{"compound": "CaY3O2N2", "space_group": "I4/mmm", "system": "(105) surface", "method": "DFT (r2SCAN)", "work function [eV]": 2.56}